DFT results

Task: estimate the r²SCAN+SOC result for BaRh2B2 (No. 139).
Answer: average DOS within approximately ±0.4 eV of the Fermi level 0.264 states/eV per atom

Q: What does MS1 give for Sc5SiSe4 (I4/m)?
A: The average DOS within approximately ±0.4 eV of the Fermi level is 0.447 states/eV per atom.

Task: estimate the r²SCAN+rVV10+SOC result for Pb incorporated on the Al sublattice (next to 6 Al, 2 Cu and 6 Ni) in CoNi3Cu2Al6 (No. 38) (1/12 substitution).
Answer: average DOS within approximately ±0.4 eV of the Fermi level 0.357 states/eV per atom

Q: What does DFT (r2SCAN) give for Bi substituting for Pd (site 2 of 2) in TiAl3-type Pd3In (I4/mmm) (1 in 24)?
A: The average DOS within approximately ±0.4 eV of the Fermi level is 0.411 states/eV per atom.